Relaxed structures from a DFT study of interstitial Na at the 30° Shockley partial in C (Fd-3m)

They can include metastable forms and reference structures, such as a clean host or a free molecule. Learned potentials proposed many of the starting structures, and made any amorphous part.

The defect in the dipole's cell (C576Na, charge +1), relaxed in r2SCAN:
577
Lattice="13.4648 -12.3769 0.6472 12.7765 12.3769 -0.4994 0 0 10.0687" pbc="T T T"
C 15.178 3.865 -0.057
C 7.871 4.333 -0.134
C 16.618 4.389 -0.091
C 7.88 5.877 -0.133
C 16.611 5.918 -0.093
C 9.351 6.405 -0.074
C 18.056 6.434 -0.136
C 9.402 1.778 -0.021
C 13.769 1.803 -0.006
C 10.848 2.306 -0.018
C 10.817 3.846 -0.049
C 12.27 4.365 -0.042
C 12.264 5.905 -0.042
C 13.716 6.422 -0.044
C 9.381 7.953 -0.04
C 13.728 7.961 -0.023
C 10.847 8.475 -0.006
C 15.175 8.472 -0.038
C 15.199 10.011 0.002
C 8.114 -0.294 0.132
C 9.506 0.235 0.073
C 10.903 10.023 0.054
C 12.355 10.543 0.061
C 8.14 -1.855 0.202
C 18.404 -4.372 0.319
C 6.737 -3.941 0.307
C 6.735 -2.455 0.301
C 5.282 -4.427 0.371
C 20.064 -2.478 0.38
C 19.931 -3.956 0.471
C 3.854 -1.859 0.472
C 3.887 -0.281 0.566
C 2.507 0.252 0.632
C 21.52 -1.862 0.715
C 2.631 1.816 0.749
C 25.89 -0.263 0.781
C 24.471 0.267 0.822
C 4.131 2.316 0.811
C 4.164 3.862 0.871
C 21.602 -0.22 0.979
C 21.674 2.388 0.994
C 21.685 3.912 1.004
C 5.648 4.352 0.991
C 20.238 1.9 1.107
C 17.352 3.878 1.147
C 18.789 4.409 1.093
C 18.784 5.931 1.095
C 7.145 6.406 1.096
C 6.026 -0.437 1.203
C 7.183 1.741 1.162
C 15.946 1.812 1.216
C 8.641 2.287 1.197
C 13.033 2.314 1.246
C 17.374 2.337 1.165
C 8.614 3.829 1.159
C 13.003 3.854 1.221
C 10.078 4.355 1.195
C 14.449 4.373 1.206
C 10.076 5.899 1.196
C 14.441 5.91 1.205
C 11.538 6.418 1.219
C 15.887 6.426 1.181
C 11.556 7.961 1.247
C 15.893 7.957 1.196
C 14.573 -0.255 1.299
C 18.898 -0.229 1.28
C 11.653 0.251 1.321
C 16.003 0.268 1.261
C 11.591 1.793 1.26
C 13.014 8.478 1.254
C 13.052 10.022 1.301
C 14.502 10.538 1.294
C 11.754 -10.54 1.394
C 13.211 -10.026 1.393
C 13.242 -8.483 1.431
C 14.706 -7.972 1.448
C 11.789 -4.375 1.441
C 13.236 -3.858 1.426
C 13.201 -2.318 1.383
C 17.625 -2.31 1.403
C 10.284 -1.817 1.408
C 14.65 -1.797 1.36
C 19.089 -1.797 1.42
C 10.223 -0.273 1.353
C 7.346 0.201 1.352
C 10.353 -7.959 1.468
C 10.355 -6.427 1.475
C 14.716 -6.428 1.461
C 11.803 -5.912 1.454
C 16.182 -5.917 1.492
C 16.175 -4.369 1.47
C 8.886 -3.883 1.489
C 17.644 -3.853 1.51
C 8.859 -2.346 1.458
C 6.01 -1.909 1.55
C 20.234 0.434 1.532
C 19.128 -6.463 1.641
C 7.457 -5.937 1.552
C 7.451 -4.417 1.55
C 4.56 -3.915 1.656
C 4.575 -2.392 1.674
C 20.632 -4.428 1.763
C 4.739 0.213 1.799
C 22.118 -3.907 1.863
C 22.184 -2.36 1.946
C 1.789 -0.269 1.875
C 0.372 0.26 1.915
C 23.657 -1.833 1.977
C 23.768 -0.259 2.079
C 4.866 1.765 2.066
C 22.392 0.279 2.156
C 22.4 1.86 2.209
C 6.387 2.244 2.313
C 19.503 2.453 2.344
C 6.388 3.819 2.302
C 19.503 3.939 2.338
C 20.96 4.425 2.284
C 18.095 1.848 2.42
C 7.865 4.342 2.384
C 16.622 4.385 2.42
C 7.868 5.9 2.383
C 16.613 5.917 2.42
C 9.341 6.415 2.445
C 18.058 6.433 2.379
C 16.721 -0.244 2.54
C 18.114 0.276 2.487
C 9.393 1.777 2.5
C 13.773 1.802 2.507
C 10.844 2.304 2.501
C 15.209 2.324 2.478
C 10.815 3.846 2.47
C 15.181 3.863 2.456
C 12.269 4.365 2.476
C 12.263 5.906 2.476
C 13.716 6.423 2.473
C 9.359 7.965 2.479
C 13.729 7.963 2.495
C 10.831 8.479 2.515
C 15.18 8.476 2.479
C 15.212 10.017 2.518
C 13.916 -10.549 2.64
C 15.391 -2.315 2.641
C 12.456 -1.805 2.632
C 16.843 -1.787 2.629
C 12.399 -0.261 2.581
C 9.465 0.237 2.603
C 13.83 0.258 2.552
C 10.874 10.025 2.574
C 12.34 10.544 2.584
C 11.055 -10.012 2.68
C 15.389 -10.034 2.662
C 11.074 -8.473 2.709
C 15.426 -8.49 2.709
C 12.524 -7.964 2.699
C 12.53 -6.425 2.71
C 9.629 -5.918 2.746
C 13.985 -5.912 2.712
C 9.617 -4.387 2.734
C 13.972 -4.371 2.695
C 11.056 -3.865 2.699
C 15.428 -3.855 2.702
C 11.022 -2.326 2.663
C 8.117 -1.836 2.723
C 8.022 -0.302 2.659
C 16.902 -7.987 2.76
C 8.185 -6.436 2.787
C 16.915 -6.434 2.777
C 18.39 -4.362 2.833
C 6.718 -3.899 2.828
C 6.702 -2.354 2.821
C 18.388 -5.926 2.853
C 5.279 -4.419 2.887
C 19.873 -3.849 2.941
C 19.889 -2.286 2.9
C 3.889 -1.857 2.988
C 3.992 -0.3 3.071
C 2.554 0.248 3.132
C 21.415 -1.792 3.165
C 20.268 0.431 3.171
C 25.881 -0.263 3.313
C 2.643 1.813 3.261
C 4.137 2.311 3.324
C 21.589 -0.228 3.358
C 24.464 0.266 3.353
C 4.167 3.863 3.386
C 20.253 1.91 3.527
C 21.679 2.398 3.491
C 21.688 3.918 3.516
C 5.648 4.358 3.508
C 18.785 4.419 3.618
C 18.782 5.936 3.619
C 7.125 6.446 3.605
C 18.949 -0.2 3.725
C 7.161 1.736 3.688
C 15.937 1.818 3.734
C 8.632 2.284 3.715
C 17.364 2.353 3.683
C 8.607 3.834 3.675
C 13.003 3.855 3.735
C 17.346 3.887 3.666
C 10.073 4.357 3.712
C 14.447 4.374 3.72
C 10.069 5.904 3.712
C 14.44 5.91 3.72
C 11.533 6.42 3.735
C 15.885 6.426 3.696
C 15.891 7.955 3.713
C 14.558 -0.252 3.82
C 11.654 0.251 3.827
C 15.983 0.273 3.783
C 11.591 1.794 3.773
C 13.031 2.315 3.759
C 11.548 7.964 3.762
C 13.01 8.479 3.769
C 13.046 10.022 3.815
C 14.503 10.539 3.806
C 11.752 -10.541 3.917
C 13.209 -10.025 3.914
C 13.231 -3.858 3.942
C 13.188 -2.317 3.897
C 10.284 -1.817 3.917
C 14.625 -1.798 3.876
C 10.229 -0.272 3.858
C 7.269 0.2 3.937
C 13.241 -8.482 3.95
C 10.354 -7.956 3.984
C 14.704 -7.971 3.966
C 10.356 -6.425 3.992
C 14.715 -6.427 3.98
C 11.802 -5.912 3.972
C 16.18 -5.914 4.012
C 11.787 -4.375 3.958
C 16.169 -4.366 3.992
C 8.886 -3.883 4
C 17.636 -3.84 4.035
C 8.86 -2.346 3.968
C 17.593 -2.289 3.952
C 19.056 -1.73 4.01
C 7.457 -5.934 4.061
C 7.452 -4.416 4.057
C 19.122 -6.449 4.157
C 4.556 -3.918 4.178
C 4.565 -2.399 4.21
C 5.984 -1.905 4.16
C 20.597 -4.355 4.27
C 22.08 -3.871 4.373
C 22.097 -2.323 4.448
C 1.8 -0.27 4.382
C 4.659 0.221 4.383
C 0.382 0.259 4.421
C 23.602 -1.818 4.489
C 5.97 -0.433 4.526
C 23.697 -0.253 4.599
C 4.845 1.776 4.595
C 22.254 0.292 4.655
C 22.355 1.855 4.72
C 6.38 2.258 4.832
C 19.528 2.367 4.846
C 6.385 3.827 4.819
C 19.518 3.907 4.847
C 20.961 4.421 4.798
C 18.098 1.86 4.922
C 7.861 4.354 4.896
C 16.614 4.397 4.934
C 7.861 5.924 4.895
C 16.609 5.922 4.935
C 18.055 6.438 4.895
C 16.729 -0.226 5.033
C 18.172 0.334 4.964
C 9.402 1.779 5.012
C 13.764 1.805 5.022
C 10.847 2.307 5.015
C 15.197 2.332 4.991
C 10.816 3.847 4.984
C 15.175 3.869 4.971
C 12.269 4.366 4.991
C 12.262 5.907 4.991
C 9.334 6.428 4.956
C 13.715 6.422 4.989
C 9.346 7.981 4.988
C 13.726 7.961 5.01
C 10.822 8.485 5.025
C 15.175 8.473 4.995
C 15.199 10.011 5.035
C 15.353 -2.306 5.148
C 12.443 -1.804 5.148
C 16.785 -1.776 5.132
C 12.384 -0.26 5.097
C 9.505 0.235 5.105
C 13.81 0.262 5.066
C 10.855 10.028 5.081
C 12.333 10.546 5.091
C 13.921 -10.549 5.154
C 11.038 -10.02 5.196
C 15.392 -10.035 5.177
C 11.066 -8.477 5.226
C 15.428 -8.49 5.225
C 12.521 -7.967 5.217
C 12.527 -6.427 5.227
C 13.982 -5.913 5.23
C 13.965 -4.372 5.213
C 11.052 -3.865 5.216
C 15.416 -3.852 5.218
C 11.014 -2.325 5.18
C 8.141 -1.854 5.235
C 8.114 -0.294 5.165
C 16.903 -7.986 5.277
C 8.182 -6.433 5.304
C 16.914 -6.432 5.295
C 9.627 -5.917 5.263
C 9.614 -4.386 5.252
C 6.737 -3.94 5.341
C 6.735 -2.454 5.334
C 18.385 -5.918 5.373
C 5.282 -4.426 5.404
C 18.378 -4.349 5.358
C 19.844 -3.808 5.494
C 19.822 -2.236 5.527
C 3.855 -1.858 5.507
C 3.888 -0.28 5.601
C 21.347 -1.768 5.727
C 2.508 0.253 5.667
C 25.883 -0.263 5.814
C 2.632 1.818 5.784
C 4.132 2.319 5.846
C 21.5 -0.217 5.919
C 24.463 0.265 5.852
C 4.164 3.866 5.906
C 21.665 2.394 6.019
C 21.682 3.916 6.035
C 5.648 4.359 6.025
C 20.22 1.927 6.111
C 18.783 4.425 6.124
C 18.782 5.939 6.129
C 7.127 6.45 6.127
C 6.027 -0.437 6.237
C 18.809 -0.128 6.243
C 7.183 1.742 6.194
C 15.924 1.833 6.241
C 8.64 2.289 6.226
C 17.349 2.383 6.184
C 8.612 3.835 6.186
C 17.339 3.902 6.173
C 10.075 4.359 6.224
C 14.447 4.375 6.238
C 10.071 5.906 6.223
C 14.44 5.911 6.237
C 11.534 6.421 6.248
C 15.886 6.427 6.214
C 15.893 7.957 6.23
C 14.542 -0.245 6.325
C 15.96 0.291 6.28
C 11.589 1.794 6.293
C 13.029 2.316 6.278
C 13.002 3.855 6.253
C 11.549 7.965 6.274
C 13.01 8.479 6.282
C 13.046 10.023 6.328
C 14.5 10.539 6.323
C 11.751 -10.542 6.427
C 13.209 -10.027 6.427
C 13.175 -2.315 6.413
C 17.474 -2.267 6.419
C 10.283 -1.816 6.442
C 14.598 -1.793 6.387
C 10.222 -0.273 6.386
C 7.347 0.201 6.386
C 11.65 0.252 6.354
C 20.191 0.452 6.446
C 13.241 -8.484 6.466
C 10.351 -7.957 6.501
C 14.704 -7.972 6.483
C 10.354 -6.426 6.509
C 14.713 -6.428 6.497
C 11.8 -5.913 6.489
C 16.177 -5.914 6.53
C 11.784 -4.376 6.475
C 16.16 -4.366 6.511
C 8.886 -3.882 6.524
C 13.225 -3.858 6.459
C 17.618 -3.826 6.547
C 8.859 -2.345 6.492
C 7.457 -5.932 6.586
C 7.451 -4.414 6.585
C 6.01 -1.909 6.584
C 18.829 -1.63 6.561
C 19.125 -6.447 6.674
C 4.56 -3.914 6.69
C 4.576 -2.392 6.708
C 20.607 -4.339 6.814
C 4.74 0.213 6.833
C 22.087 -3.871 6.893
C 1.788 -0.27 6.907
C 0.369 0.26 6.946
C 22.095 -2.333 6.979
C 23.614 -1.821 7.004
C 23.742 -0.258 7.094
C 22.358 0.273 7.142
C 4.867 1.765 7.099
C 22.387 1.857 7.229
C 6.388 2.244 7.345
C 6.39 3.818 7.332
C 20.959 4.429 7.316
C 18.029 0.409 7.426
C 18.054 1.914 7.429
C 19.489 2.475 7.356
C 19.499 3.952 7.367
C 7.868 4.34 7.406
C 7.874 5.894 7.406
C 18.058 6.435 7.415
C 16.659 -0.202 7.543
C 9.393 1.777 7.532
C 13.767 1.806 7.543
C 10.844 2.304 7.534
C 15.2 2.333 7.512
C 10.815 3.846 7.501
C 15.177 3.869 7.492
C 12.269 4.365 7.508
C 16.617 4.394 7.457
C 12.263 5.906 7.507
C 16.611 5.921 7.457
C 9.345 6.415 7.469
C 13.716 6.423 7.506
C 9.367 7.967 7.503
C 13.729 7.963 7.526
C 10.836 8.48 7.539
C 15.18 8.475 7.511
C 15.212 10.016 7.549
C 16.706 -1.772 7.621
C 12.392 -0.259 7.618
C 9.466 0.237 7.637
C 13.819 0.264 7.588
C 10.881 10.027 7.594
C 12.342 10.545 7.604
C 13.915 -10.549 7.673
C 11.049 -10.015 7.708
C 15.389 -10.033 7.696
C 11.07 -8.475 7.741
C 15.426 -8.49 7.744
C 12.522 -7.966 7.733
C 12.527 -6.427 7.744
C 13.98 -5.914 7.747
C 13.962 -4.373 7.731
C 11.054 -3.865 7.735
C 15.407 -3.851 7.735
C 11.018 -2.325 7.701
C 15.318 -2.304 7.664
C 12.448 -1.803 7.67
C 8.023 -0.302 7.694
C 16.903 -7.986 7.795
C 8.184 -6.434 7.821
C 16.916 -6.431 7.812
C 9.628 -5.917 7.78
C 9.616 -4.386 7.77
C 8.118 -1.836 7.758
C 18.393 -5.922 7.888
C 5.279 -4.418 7.923
C 18.401 -4.353 7.885
C 6.718 -3.898 7.864
C 6.702 -2.354 7.856
C 3.889 -1.858 8.02
C 20.245 0.458 8.047
C 19.909 -3.87 8.114
C 3.992 -0.301 8.104
C 18.881 -1.633 8.219
C 2.554 0.247 8.165
C 21.469 -1.81 8.314
C 25.876 -0.262 8.339
C 21.589 -0.222 8.347
C 2.642 1.811 8.294
C 24.456 0.268 8.377
C 4.136 2.308 8.357
C 4.167 3.858 8.419
C 18.839 -0.132 8.505
C 20.248 1.908 8.524
C 21.676 2.394 8.514
C 21.686 3.915 8.547
C 5.649 4.348 8.54
C 20.051 -2.398 8.647
C 7.157 6.383 8.645
C 7.162 1.734 8.722
C 8.634 2.282 8.747
C 17.358 2.365 8.72
C 8.611 3.827 8.706
C 17.344 3.893 8.709
C 10.077 4.353 8.743
C 18.786 4.416 8.656
C 10.076 5.898 8.742
C 18.783 5.935 8.657
C 15.885 6.425 8.733
C 15.891 7.955 8.749
C 17.556 -2.265 8.825
C 15.975 0.284 8.816
C 11.592 1.794 8.81
C 15.932 1.826 8.774
C 13.032 2.315 8.797
C 13.003 3.855 8.772
C 14.448 4.374 8.757
C 14.44 5.91 8.756
C 11.538 6.417 8.767
C 11.557 7.961 8.793
C 13.015 8.477 8.8
C 13.052 10.021 8.844
C 14.504 10.538 8.837
C 11.748 -10.541 8.947
C 13.207 -10.025 8.946
C 13.185 -2.316 8.942
C 14.617 -1.794 8.918
C 10.23 -0.272 8.895
C 14.554 -0.248 8.86
C 11.655 0.252 8.865
C 13.24 -8.482 8.983
C 10.353 -7.957 9.017
C 14.704 -7.971 9
C 10.355 -6.426 9.027
C 14.715 -6.426 9.013
C 11.801 -5.912 9.007
C 16.182 -5.912 9.044
C 11.786 -4.375 8.994
C 16.169 -4.36 9.022
C 8.887 -3.883 9.035
C 13.229 -3.858 8.98
C 17.637 -3.826 9.043
C 8.861 -2.346 9.005
C 10.285 -1.816 8.955
C 7.269 0.199 8.971
C 7.457 -5.935 9.097
C 7.452 -4.416 9.092
C 19.131 -6.469 9.19
C 4.556 -3.918 9.213
C 4.565 -2.399 9.244
C 5.984 -1.906 9.194
C 20.656 -4.485 9.333
C 22.136 -3.911 9.416
C 1.799 -0.271 9.413
C 4.659 0.219 9.417
C 22.243 -2.338 9.509
C 23.67 -1.827 9.529
C 0.38 0.259 9.453
C 5.97 -0.434 9.561
C 23.712 -0.252 9.629
C 4.845 1.773 9.629
C 22.276 0.308 9.695
Na 20.171 -0.59 9.789
C 22.358 1.859 9.755
C 20.963 4.412 9.834
C 6.38 2.253 9.867
C 19.537 2.333 9.883
C 6.387 3.817 9.854
C 19.524 3.889 9.884
C 18.176 0.294 9.975
C 18.113 1.83 9.954
C 15.204 2.327 10.034
C 16.872 -1.77 10.139
C 12.391 -0.261 10.138
C 16.756 -0.239 10.067
C 13.821 0.26 10.109
C 13.92 -10.549 10.186
C 11.04 -10.017 10.23
C 15.392 -10.036 10.21
C 13.973 -4.369 10.247
C 11.018 -2.325 10.219
C 15.4 -2.309 10.181
C 12.451 -1.804 10.19
C 11.067 -8.477 10.26
C 15.428 -8.492 10.258
C 12.522 -7.966 10.251
C 16.903 -7.99 10.309
C 8.182 -6.437 10.339
C 12.529 -6.425 10.262
C 16.916 -6.437 10.326
C 9.627 -5.919 10.298
C 13.986 -5.912 10.264
C 9.614 -4.387 10.287
C 11.053 -3.865 10.253
C 15.431 -3.851 10.252
C 18.39 -5.934 10.399
